Simulation summary

Calculations on hafnium titanium telluride (HfTi2Te6) (space group #163) with BEEF-vdW yield an E_form of -0.7 eV/atom.
With SCAN+rVV10, we obtain for V5Ru4Co (space group P4/mmm) a net magnetic moment μ of 0.5 μ_B/atom.
With DFT (PBEsol), we obtain for Mn3GeTe4 (space group I-42m) (remark: not the ground state) a volume per atom of 30 Å3/atom.
With SG4, we obtain for the Mg-Y-Zn-Cd compound MgY2Zn2Cd2 (space group #2) (43% unlike-species pairs, P-1 ordering) a calculated band-gap energy of 0.0 eV.
With HSE03, we obtain for Mg2Pd2TeSeO12 (space group #5) a calculated minimum direct band gap of 3.359 eV.
Calculations on Sc2In2N3F3 (space group #5) with HSE06 hybrid DFT yield a calculated band-gap energy of 2.9 eV.
With DFT (PBEsol), we obtain for the W-Ni compound WNi3 (space group #194) (biaxial ε∥ = +1.2%, (11-20) plane) a R at 589 nm of 66.14 %, an index of refraction n for 589 nm light of 5.036, an absorption index k at 589 nm of 4.801, an index of refraction n for 193 nm light of 1.068 and an absorption index k at 193 nm of 2.247.
Calculations on CBrN (space group #44) with HSE06+D3 yield a volume per atom of 26 Å3/atom.
With PET-OMat-S (machine-learned potential), we obtain for barium strontium rhodium oxide (Ba3SrRh2O9) (space group #164) a volume per atom of 16 Å3/atom.
Calculations on the Cr-Al compound Cr4Al11 (space group #2) (ε_[100] = +1.2%, uniaxial) with MACE-MPA-0 (machine-learned potential) yield a strain-induced change in total energy of 1.169 meV per atom and an axial stress under uniaxial loading (tensile positive) of 2.110 GPa.
With rSCAN, we obtain for magnesium gold phosphide (MgAuP) (space group #194) (pressure: 12 GPa) a DOS within ~0.2 eV of EF of 0.091 states/eV per atom.
With MACE-MPA-0 (machine-learned potential), we obtain for TiSi3TaC5 (space group #156) a volume per atom of 12 Å3/atom.
With DFT-LDA, we obtain for BaCrF6 (space group R-3m) (spins ferromagnetic) a net magnetic moment μ of 0.2 μ_B/atom.
Calculations on the Co-Cu compound CoCu7 (space group #187) with r2SCAN meta-GGA yield a net magnetic moment μ of 0.2 μ_B/atom.
With rev-vdW-DF2, we obtain for In2Ga2STe3 (space group #156) an E_form of -0.4 eV/atom.
Calculations on the Nb-Ru-Co-Al compound NbRu5CoAl5 (space group #119) (pressure: 3 GPa) with HSE12s yield a calculated band-gap energy of 0.0 eV.
With DFT (PBEsol), we obtain for Cd3Zn2Se4Te (space group R3m) a bulk modulus of 52 GPa.
Calculations on zinc-blende Si0.5Sn0.5 (biaxial ε∥ = +1.5%, (111) plane) with GFN1-xTB (tight binding) yield a volume per atom of 28 Å3/atom.
With DFT-LDA, we obtain for CsAgF4 (space group P4/mmm) a lowest zone-centre optic mode frequency (negative when imaginary) of 23.81 cm⁻¹.
With DFT (PBEsol), we obtain for Ge6SSe4Te (space group #8) (pressure: 3 GPa) a volume per atom of 21 Å3/atom.
With SCAN, we obtain for Sc3As2Se (space group P-3m1) (+1.5% uniaxial strain along [11-20]) a volume per atom of 21 Å3/atom.
With HSE06 hybrid DFT, we obtain for GeBi2Sb2Te7 (space group #164) an average electron effective mass of 0.15 mₑ.
Calculations on silver scandium aluminum selenide (AgSc4AlSe8) (space group #111) (ε_[100] = +1.2%, uniaxial) with DD-r²SCANH yield a calculated minimum direct band gap of 2.929 eV.
With r2SCAN meta-GGA, we obtain for the Hf-Ta-Mn compound Hf2TaMn3 (space group #166) an E_form of -0.1 eV/atom.